Simulation summary

GaAs, As(Ga) center, spin-1/2 center with charge +1 and near-T_d symmetry / PBEsol on HSE06 geometries / total spin population on the As atoms 0.82 electrons / total spin population on the Ga atoms 0.18 electrons
α-quartz SiO2(10-10) with 7.6 vicinal silanols per nm², etch step (*O)3SiF + HF(g) + H2O(g) → (*O)2SiF2 + *OH + H2O(g) (HF breaking the Si-O back bond, with H2O as the proton's relay), 1.31 nm² cell / HSE06-D3(BJ)//r2SCAN+rVV10 (remark: r2SCAN+rVV10 missed its lab check on barriers; a higher saddle may lie on the way; a lower path may exist; the reference surface relaxed to a lower form) / intrinsic activation energy (relative to the adsorbed reactant) 1.90 eV / transition-state energy relative to the separated reactants 0.54 eV / reverse reaction barrier with the products still adsorbed 0.79 eV
a Si dangling bond (backed by two Si and one O) near the interface of SiO2 on Si0.75Ge0.25(001) strained to Si, 0.7 Å into the Si0.75Ge0.25 from interface 2, total charge 0, reaction: Si-H → H in one of that atom's back bonds / r2SCAN (remark: one path at one site in one model; the end is hardly a minimum; the same calculation in HSE06 missed its lab check) / reverse barrier 0.01 eV / reaction energy 1.84 eV
amorphous InGaZnO_x (In/Ga/Zn molar ratio 1/3/2), O atom (neighbours Ga at 1.84 Å (which has 4 O), In at 2.10 Å (5 O), Zn at 2.13 Å (4 O); 2.56 Å from the defect) at interstitial H (charge 0; as H on metal; nearest metals Zn at 1.9 Å, Zn at 2.5 Å, Ga at 2.5 Å, Zn at 2.7 Å and Ga at 3.0 Å) / r2SCAN (remark: a learned potential made the glass; the structure isn't a minimum in HSE06; this form is never the stable one in HSE06) / s-orbital spin population in the atom's PAW sphere 0.004 electrons / p-orbital spin population in the atom's PAW sphere 0.062 electrons
H2S adsorbed on bare Pd(111), coverage 0.95 per nm², intact / RPBE / shortest S-Pd bond length between adsorbate and surface 2.36 Å
cubic Cu (space group Fm-3m), decohesion at a (111) layer of palladium atoms substituting for copper, Pd coverage 4.52 atoms nm⁻² or 1 per 4 primitive 1×1 cells, no net cell charge, cleavage through a 2.06 Å interlayer gap / PBEsol on rescaled r2SCAN geometries (remark: the same calculation in r2SCAN missed its lab check) / E_seg per Pd atom (bulk → relaxed cleavage surface, negative values weaken cohesion) -0.09 eV / change in relaxed work of separation ΔW_sep/W_sep,0 relative to the pure crystal -2.1 %
rocksalt MgO, coherent (111) film at +2% biaxial strain, one R-3m domain, pseudocubic axes a, b, c from shortest to longest, 0 K, strain held constant / r2SCAN+rVV10 with PBEsol's Born charges and ε∞ (remark: not checked against measurements; r2SCAN+rVV10 misses the rise in permittivity seen in real (Be,Mg)O films) / cross-plane relative permittivity ε_r from the D–E chord between ±1 MV/cm 10.4 / field-induced polarization perpendicular to the film at 1 MV/cm 0.83 μC/cm² / energy stored per unit volume at a through-thickness field of 1 MV/cm 0.42 J/cm³
hydroxylated monoclinic ZrO2(-111) facet bearing 4.5 bridging OH groups per square nanometer, reaction O-H* + Ru(EtCp)2 → O-Ru(EtCp)* + EtCpH (Ru(EtCp)2 = bis(ethylcyclopentadienyl)ruthenium) at a full inhibitor layer of trimethoxy(propyl)silane (bound by Si(nPr)(OMe)3 + H* → SiC5H13O2* + CH4O; 2.3 per nm²), less one molecule per cell,, 1.33 nm² of surface per supercell / r2SCAN+rVV10 / net Bader charge of the reacting H atom at the TS 0.41 e / net Bader charge of the reacting Ru atom at the TS 0.86 e / net Bader charge of the reacting C atom at the TS -0.18 e
Tl-substituted SiGe (F-43m, 3.12% Tl occupancy on the Ge site, 7.3×10²⁰ cm⁻³), atomically ordered alloy, neutral dopants on a regular lattice, r2SCAN cell of the dopant-free crystal, SOC off / TASK on r2SCAN geometries (remark: not checked against measurements) / rigid-band E_V − E_F of the undoped host at the same hole density 0.329 eV / g(E_F) of the undoped host in the rigid-band model at equal hole concentration 3.6e+21 per eV per cm³
wurtzite GaN (space group P63mc), B on Ga's site next to a vacancy of Ga, charge -1, spin 1, about C1 symmetry, nucleus: Ga with 4 N at 1.92 to 1.99 Å, 3.62 Å from the atom with the most spin / HSE06 (remark: the isotropic part lacks core polarization) / gallium-69 contact hyperfine constant -54.0 MHz / Ga-69 dipolar hyperfine constant A_dip (A∥ = A_iso + 2A_dip) 0.58 MHz
AlH2I_ads → AlH2_ads + I_ads on aluminum-terminated theta-phase CuAl2(001) / harmonic transition-state theory on rev-vdW-DF2 (remark: this method missed its lab check on barriers) / log10(k_f/s⁻¹) at 200 °C 11.4 / log10(k_f/s⁻¹) at 300 °C 11.6 / log10(k_f/s⁻¹) at 400 °C 11.8 / log10 k_b (s⁻¹ per site, unit coverages) at 300 °C 10.9 / log10 of the reactive sticking coefficient at 300 °C 0.0
bixbyite In2O3 (space group Ia-3), (Al(In) + C(O)) complex, lowest-energy configuration for each charge state / HSE06 (remark: not checked against measurements) / variation in defect formation energy with Fermi level at the top of the valence band, charge state +2, isotropic volume change of -1.5% 141 meV / ΔE_f at -2% biaxial strain in the (001) plane, lowest-energy defect orientation, q = +2, E_F = E_VBM -106 meV / ΔE_f at +2% biaxial strain in the (001) plane, lowest-energy defect orientation, q = +2, E_F = E_VBM -354 meV / E_form(ε = -1%) − E_form(ε = 0), uniaxial σ ∥ [110], q = +2, E_F = E_V, lowest-energy orientation -64 meV / E_form(ε = +1%) − E_form(ε = 0), uniaxial σ ∥ [110], q = +2, E_F = E_V, lowest-energy orientation -88 meV